Calculated properties

Formula, Space group, Case, Functional, γ_surf [J/m²]
Na12BiNb3O16, R3m, (02-21) slab, r²SCAN, 0.5